Within r²SCAN on HSE06 geometries, interstitial Rh in diamond cubic Si (Fd-3m) (charge 0, spin 1/2, about C2v symmetry) (remark: sensitive to the k-mesh) is found to have a net spin on all the Rh atoms of 0.39 electrons and a net spin on all the Si atoms of 0.61 electrons.